First-principles data

SnSb2Te4 (R-3m), Al substituting for Sn, 1 in 4 by HSE06 (remark: doubtful: it includes the strain energy of another functional's geometry) -> energy of substitution 0.33 eV
Ti3AgCu4 (Pmm2), In substituting for Ag, 1 in 4 by r2SCAN+rVV10 -> energy of substitution -0.30 eV
hexagonal LaPtAs (P63/mmc), Ag substitutional on Pt (Ag_Pt), 1 out of 8 by r²SCAN -> energy of substitution 1.61 eV
tetragonal FeCoPd2P2 (P-4m2), Ag substitutional on Pd (Ag_Pd), 1 out of 8 by PET-MAD-S 1.6 (machine-learned potential) -> energy of substitution 1.27 eV
monoclinic Ca2LaCu4Si4 (C2/m), Mn substitutional on Cu (Mn_Cu) (3-fold site), 1 out of 12 by PBEsol -> energy of substitution 1.12 eV
Cs2HfBrI5 (I4mm), Cl substituting for Br, 1 in 4 by PET-OMat-S (machine-learned potential) -> energy of substitution -0.56 eV
monoclinic Ga2AlAs3 (Cc), Sn substitutional on As (Sn_As) (site 3 of 3), 1 out of 24 by HSE06 (remark: doubtful: it includes the strain energy of another functional's geometry) -> energy of substitution 2.32 eV
Mg2AgInSe4 (I-42m), Ga substituting for In, 1 in 5 by PBEsol -> energy of substitution -0.15 eV
tetragonal PdAu9Ag2 (P4/mmm), Pt substitutional on Au (Pt_Au) (site 3 of 4), 1 out of 36 by PBEsol -> energy of substitution 0.19 eV
trigonal Cr4VTe8 (P-3m1), Bi substitutional on Te (Bi_Te) (3-fold site), 1 out of 16 by MS-B86bl (remark: doubtful: it includes the strain energy of another functional's geometry) -> energy of substitution 1.40 eV
trigonal YNiIn (P31m), Ti substitutional on Y (Ti_Y), 1 out of 9 by r²SCAN -> energy of substitution 1.02 eV
orthorhombic Hf2TaMoSi2 (Pmc21), Nb substitutional on Ta (Nb_Ta), 1 out of 4 by HSE06 -> energy of substitution -0.05 eV
orthorhombic Ag3PSe4 (Pmn21), Sb substitutional on Ag (Sb_Ag) (site 1 of 2), 1 out of 12 by PBEsol -> energy of substitution 0.37 eV
Cu2Al3 (P-3m1), Nb substituting for Al (11-fold site), 1 in 18 by r²SCAN (remark: doubtful) -> energy of substitution 1.02 eV
delafossite AgAlO2 (R-3m), As substitutional on O (As_O), 1 out of 14 by PBEsol -> energy of substitution 7.19 eV
pilsenite (Bi4Te3) (R-3m), Mg substitutional on Bi (Mg_Bi) (3-fold site), 1 out of 16 by AM05 (remark: doubtful: it includes the strain energy of another functional's geometry) -> energy of substitution 0.49 eV